Calculated properties

We ran rev-vdW-DF2 on cleavage of SiH2Cl2* into SiH2Cl* and Cl* on NiSi(111) with Ni/Si termination and 6.9 preadsorbed Cl per nm² (surface cell area 1.16 nm²) (remark: not checked against measurements; the layer rearranges into a higher form than its reference, and a lower one may exist) and found that its reaction energy at infinite separation of the adsorbed species is 0.09 eV.
We ran r2SCAN+rVV10 on the etch step *Sr + *OH + HF(g) + HF(g) → *Sr-F + HF(g) + H2O(g) (HF turning OH into H2O, with a second HF as the proton's relay, with its F going to Sr) on hydroxylated tetragonal SrTiO3(001), SrO-ended, with 3.3 OH that bridge two Sr and 3.3 lattice OH per nm² (1.21 nm² cell) (remark: not checked against measurements; the surface is metastable, as it has a lower form) and found that its energy of the separated products relative to the separated reactants, at the most favourable site found is -0.80 eV.
When MoF6(ads) → MoF5(ads) + F(ads) on Mo(110) at a B precoverage of 23.2 nm⁻² (surface cell area 1.12 nm²) is calculated with r2SCAN+rVV10//rev-vdW-DF2 (remark: this method puts whole depositions too far uphill; a ligand has nearly left the adsorbed molecule), the reaction energy at infinite separation of the adsorbed species is -1.66 eV.
We ran HSE06-D3(BJ)//r2SCAN+rVV10 on the etch step (*Ge)(*Si)(*SiCl)GeCl + Cl(g) → (*Si)(*SiCl)GeCl2 + *Ge• (Cl• breaking the Ge-Ge back bond) on (100)-(2×1) Si0.5Ge0.5 with one Cl on each dimer atom (at a site where one Ge atom starts bonded to Cl at 2.16, Si at 2.41, Si at 2.47, Ge at 2.44 Å, 1.22 nm² cell) (remark: not checked against measurements; its electronic state is in doubt; one random arrangement of the alloy; other bonds change too; without the halogen atom's spin-orbit coupling) and found that its reaction energy referenced to the separated reactants is -1.18 eV.
When the ligand transfer F* + Al(CH3)3 → CH3* + AlF(CH3)2, which hands CH3 to a top Al atom (originally bonded to 2 O and 2 F; already with 1 CH3 in place of as many F) on fluorinated α-Al2O3(0001), with 10.2 F per nm² (1.37 nm² cell) is calculated with ωB97M-V//r2SCAN+rVV10 (remark: not checked against measurements; the ligand ends on another atom; the starting surface has a lower form), the ΔE (most strongly bound state found → separated products) is 1.90 eV.
When the reaction Ti(CH3CH(CH3)O)4* + H* → Ti(CH3CH(CH3)O)3* + CH3CH(CH3)OH* on Si/Ti-terminated C54-TiSi2(131) (axes a < b < c) is calculated with RPBE//rev-vdW-DF2 (remark: this method puts whole depositions too far uphill), the reaction energy at infinite separation of the adsorbed species is -1.20 eV.
When CHCHCCHCHCHC* dissociation into CCHCHCHC* and C2H2* on Rh(100) is calculated with rev-vdW-DF2 (remark: not checked against measurements), the reaction energy at infinite separation of the adsorbed species is -0.16 eV.
We ran r2SCAN+rVV10//rev-vdW-DF2 on the reaction H2* → 2 H* on Ir(111) precovered with 2.5 Me-amd per nm² (1.61 nm² cell, Me-amd: N,N'-dimethylacetamidinate) (remark: not checked against measurements) and found that its reaction energy at infinite separation of the adsorbed species is -1.13 eV.
We ran HSE06-D3(BJ)//r2SCAN+rVV10 on the reaction PH2* → PH* + H* (decomposition of an adsorbed fragment; the group's H moves to a surface Ge atom that is two bonds from its site, and its P atom bonds to a surface Ge atom that is two bonds from its site) at the two atoms of one dimer (Ge-PH2 and Ge-H) on otherwise clean Ge(001)-2×1 with in-plane strain ε∥ = −1.5% (2.48 nm² surface cell) (remark: not checked against measurements) and found that its ΔE_rxn, product at the best site found is 0.07 eV.
When the elementary step CH3CH2CH2* → CH3CH2CH* + H* on the Al/Cu-terminated θ-CuAl2(101) surface is calculated with optB88-vdW//rev-vdW-DF2 (remark: not checked against measurements), the reaction energy at infinite separation of the adsorbed species is 0.58 eV.
We ran RPBE//rev-vdW-DF2 on AlH(CH3)2* → AlH(CH3)* + CH3* on the Al/Rh-terminated RhAl(110) surface with 15.8 preadsorbed Al atoms/nm² (surface cell area 1.01 nm²) (remark: this method puts whole depositions too far uphill; the surface itself rearranges; an adsorbed state may be short-lived) and found that its reaction energy at infinite separation of the adsorbed species is -0.22 eV.
We ran r2SCAN on r2SCAN+rVV10 geometries on the reaction La-O + HCl → La-Cl + H-O of one molecule with one La-O bond in amorphous La2O3 (at one 2.82 Å bond picked as typical, with the attacked La bonded to 6 O, and the leaving O to 5 La at angles of 81°, 85°, 93° and 175° to the bond) (remark: the same calculation in r2SCAN+rVV10 missed its lab check on reaction energies; a learned potential made the glass; other bonds change too; the search is unsure in glasses with a metal; the molecule falls apart with no barrier; the attacked bond doesn't fully break) and found that its energy of reaction from the separated gas molecule and glass, negative when energetically favored is -1.46 eV.
We ran HSE06-D3(BJ)//r2SCAN+rVV10 with a CCSD(T) cluster correction on the etch step (*O)SiF3 + HCl(g) + NH3(g) → *OH + NH3(g) + SiClF3(g) (HCl breaking the last Si-O back bond, with NH3 as the proton's relay; once the site has reacted with 1 HF) on α-quartz SiO2(0001) with 9.7 geminal silanols per nm² (1.44 nm² cell) (remark: not checked against measurements) and found that its energy of the separated products relative to the separated reactants is 0.36 eV, its reaction energy before product desorption (relative to isolated reactants) is -0.03 eV and its E(both gaseous products desorbed) − E(both adsorbed) is 0.39 eV.
When the reaction ZnEt2 → ZnEt* + Et* (dissociative adsorption) on clean (100) surface of Cu (1.01 nm² surface cell) is calculated with r2SCAN+rVV10 (remark: not checked against measurements), the energy of reaction, from isolated reactants to product is -1.65 eV and the E(product, best site found) − E(separated reactants) is -1.80 eV.
We ran rev-vdW-DF2 on r2SCAN+rVV10 geometries on the reaction Si-O + NH3 → Si-NH2 + H-O of one molecule with one Si-O bond in CaMgSi2O6 (amorphous) (at one 1.6 Å bond picked as typical, with the attacked Si bonded to 4 O, and the leaving O to 1 Si, 1 Mg and 1 Ca at angles of 118° and 144° to the bond) (remark: the same calculation in r2SCAN+rVV10 missed its lab check on reaction energies; a learned potential made the glass; other bonds change too; the search is unsure in glasses with a metal) and found that its energy of reaction from the separated gas molecule and glass, negative when energetically favored is 1.06 eV.
When the reaction O-H* + ZnMe2 → O-ZnMe* + CH4 (first ligand exchange) on hydroxylated monoclinic HfO2 (-111) with terminal and bridging OH densities of 2.3 and 2.3 nm⁻² respectively (1.31 nm² supercell) is calculated with rev-vdW-DF2//r2SCAN+rVV10 (remark: not checked against measurements; the reference surface relaxed to a lower form), the energy of the separated products relative to the separated reactants is -1.23 eV, the reaction energy ΔEr before product desorption, referenced to the separated reactants is -1.37 eV and the energy change on desorption of the product molecule (adsorbed → gas) is 0.13 eV.
When the reaction Ni(iPr-dad)* → Ni* + iPr-dad* on Al-terminated Ni2Al3(10-11) (iPr-dad: 1,4-diisopropyl-1,4-diazabutadiene) is calculated with optB88-vdW//rev-vdW-DF2 (remark: this method puts whole depositions too far uphill; the surface itself rearranges), the reaction energy at infinite separation of the adsorbed species is -0.18 eV.
We ran r2SCAN+rVV10 on the reaction Si-O + CH3OH → Si-OCH3 + H-O of one molecule with one Si-O bond in amorphous SiO2 with one OH group to six Si (modelled as Si36O75H6) (lowest found in a search over such bonds) (remark: this method missed its lab check on reaction energies; the glass is a bond-switching model) and found that its energy of reaction from the separated gas molecule and glass, negative when energetically favored is -0.73 eV.
We ran HSE06-D3(BJ)//r2SCAN+rVV10 on the etch step (*F)(*SbH)GaF2 → the surface without it + GaF3(g) (GaF3 leaving; once the site has reacted with 3 HF) on unpassivated GaSb(110) surface (1.58 nm² surface cell) (remark: not checked against measurements) and found that its energy change of reaction through to fully separated products is 1.68 eV.
When SiCl2F2* dissociation to SiClF2* + Cl* on the CoSi2(110) surface exposing both Co and Si is calculated with RPBE//rev-vdW-DF2 (remark: not checked against measurements), the reaction energy at infinite separation of the adsorbed species is -0.45 eV.
We ran PBE0-D3(BJ) on r2SCAN+rVV10 geometries on the reaction Si-O + HCl → Si-Cl + H-O of one molecule with one Si-O bond in La2Si2O7 (amorphous) (attack on Si with 4 O ligands, at one bond of length 1.61 Å selected for a low TS, leaving O attached to 1 Si and 2 La at 99° and 109° relative to the bond) (remark: the same calculation in r2SCAN+rVV10 missed its lab check on reaction energies; a learned potential made the glass; other bonds change too; the search is unsure in glasses with a metal; the molecule falls apart with no barrier; the attacked bond doesn't fully break; includes a lasting rearrangement of the glass) and found that its energy of reaction from the separated gas molecule and glass, negative when energetically favored is -0.15 eV.
We ran RPBE//rev-vdW-DF2 on the reaction cyclo[C(CH3)CH2CH2CHCH]* → MeCpH* + H* on Si-terminated ZrSi2(021) (axes c < a < b) (MeCpH: 1-methylcyclopentadiene) (remark: not checked against measurements) and found that its reaction energy at infinite separation of the adsorbed species is 0.24 eV.
We ran rev-vdW-DF2 on the reaction Hf(MeCp)2(NH)* → Hf(MeCp)2N* + H* on Hf/N-terminated HfN(100) (remark: this method puts whole depositions too far uphill; an adsorbate's ring lies on the surface, and has nearly left its metal) and found that its reaction energy at infinite separation of the adsorbed species is 0.28 eV.
When the surface step ZrCl_ads → Zr_ads + Cl_ads on D0_23-ZrAl3(110) (Al-terminated) is calculated with r2SCAN+rVV10//rev-vdW-DF2 (remark: this method puts whole depositions too far uphill), the reaction energy at infinite separation of the adsorbed species is 0.78 eV.
When the surface reaction Si2H6* → SiH3SiH2* + H* on the (110) face of CsCl-type RuSi with mixed Ru–Si termination and 2.1 preadsorbed C(CH2)3 per nm² (0.97 nm² cell, tmm: trimethylenemethane) is calculated with rev-vdW-DF2 (remark: not checked against measurements; an adsorbate has partly split; it may split as it lands; a bond is so stretched that an adsorbate may be little more than its pieces), the reaction energy at infinite separation of the adsorbed species is -0.16 eV.
When the reaction Si-O + CH3OH → Si-OCH3 + H-O of one molecule with one Si-O bond in Si2N2O (amorphous) (attack on Si bonded to 1 O and 3 N, cleaving one typical 1.64 Å bond to O that bridges 2 Si at 128°) is calculated with r2SCAN on r2SCAN+rVV10 geometries (remark: the same calculation in r2SCAN+rVV10 missed its lab check on reaction energies; a learned potential made the glass; other bonds change too; the attacked bond doesn't fully break), the energy of reaction from the separated gas molecule and glass, negative when energetically favored is 2.52 eV.
When the reaction W-O + HBr → W-Br + H-O of one molecule with one W-O bond in amorphous WO3 (at one 2.02 Å bond picked for a low transition state, with the attacked W bonded to 5 O, and the leaving O to 2 W at an angle of 145° to the bond) is calculated with rev-vdW-DF2 on r2SCAN+rVV10 geometries (remark: the same calculation in r2SCAN+rVV10 missed its lab check on reaction energies; a learned potential made the glass; other bonds change too; its cells are open ones, with large voids; the search is unsure in glasses with a metal; the molecule splits at another bond first; the attacked bond doesn't fully break), the energy of reaction from the separated gas molecule and glass, negative when energetically favored is -0.74 eV.
We ran r2SCAN+rVV10 on the reaction Si-O + H2 → Si-H + H-O of one molecule with one Si-O bond in ZrSiO4 (amorphous) (minimum over the sampled bonds of this type) (remark: this method missed its lab check on reaction energies; a learned potential made the glass; the search is unsure in glasses with a metal) and found that its energy of reaction from the separated gas molecule and glass, negative when energetically favored is 0.48 eV.
We ran PBE0-D3(BJ) on r2SCAN+rVV10 geometries on the reaction Si-Si + HCl → Si-Cl + H-Si of one molecule with one Si-Si bond in amorphous SiOₓ with x = 1.75 (modelled as Si40O70) (at one 2.35 Å bond picked for a low transition state, with the attacked Si bonded to 3 O and 1 Si, and the leaving Si to 3 O and 1 Si at angles of 105°, 112° and 116° to the bond) (remark: the same calculation in r2SCAN+rVV10 missed its lab check on reaction energies; the glass is a bond-switching model) and found that its energy of reaction from the separated gas molecule and glass, negative when energetically favored is -0.33 eV.
We ran r2SCAN on r2SCAN+rVV10 geometries on the reaction Ga-O + HF → Ga-F + H-O of one molecule with one Ga-O bond in amorphous Ga2O3 (at one 2.01 Å bond picked as typical, with the attacked Ga bonded to 6 O, and the leaving O to 3 Ga at angles of 107° and 131° to the bond) (remark: the same calculation in r2SCAN+rVV10 missed its lab check on reaction energies; a learned potential made the glass; other bonds change too; the search is unsure in glasses with a metal; the molecule falls apart with no barrier; the attacked bond doesn't fully break) and found that its energy of reaction from the separated gas molecule and glass, negative when energetically favored is -0.24 eV.
When the reaction ScCp2Cl* → Sc(cyclo[CCHCHCHCH])CpCl* + H* on Sc/Si-terminated ScSi(010) (axes c < a < b) is calculated with r2SCAN+rVV10//rev-vdW-DF2 (remark: this method puts whole depositions too far uphill), the reaction energy at infinite separation of the adsorbed species is -0.61 eV.
When the dissociation of SiClOCH3* into SiOCH3* and Cl* on the Si-terminated HfSi(210) surface (lattice parameters b < c < a) is calculated with optB88-vdW//rev-vdW-DF2 (remark: not checked against measurements), the reaction energy at infinite separation of the adsorbed species is -0.28 eV.